First-principles data

* monoclinic Ta-Nb-Ni-Al compound TaNb$_{2}$Ni$_{2}$Al$_{7}$ (Cm, #8): optB86b-vdW electronic density of states near the Fermi level (within about 0.4 eV) 0.609 states/eV per atom